{"compound": "silicon dioxide", "space_group": "P6₂22", "system": "shear strain of +2.25% between the [11̄00] and [112̄0] directions", "method": "DFT-PBEsol", "mean distance to the nearest neighbour [Å]": 1.612, "shortest distance from Si to its first shell of neighbours [Å]": 1.610, "longest distance from Si to its first shell of neighbours [Å]": 1.615}
{"compound": "ScAlB₂N₄", "space_group": "Pm", "system": "fixed GaAlB₂N₄ cell", "method": "DFT-PBE", "mean distance to the nearest neighbour [Å]": 1.631, "mean distance from the Sc site to its 4 nearest neighbours [Å]": 1.962}
{"compound": "Ge3Si", "space_group": "R3m", "system": "-2.25% biaxial strain in the (0001) plane, other dimensions held", "method": "DFT-PBEsol", "mean distance to the nearest neighbour [Å]": 2.380, "shortest distance from Si to its first shell of neighbours [Å]": 2.374, "longest distance from Si to its first shell of neighbours [Å]": 2.378}
{"compound": "tetragonal barium titanium oxide", "space_group": "P4mm", "system": "uniaxial strain ∥ [001]: +1.6%, transverse dimensions constant", "method": "DFT-PBE", "mean distance to the nearest neighbour [Å]": 2.092, "shortest distance from Ba to its first shell of neighbours [Å]": 2.825, "longest distance from Ba to its first shell of neighbours [Å]": 3.046}